Simulation summary

MgSn4Se5 (I4/m)
functional: r²SCAN
calculated direct gap Eg,dir: 0.625 eV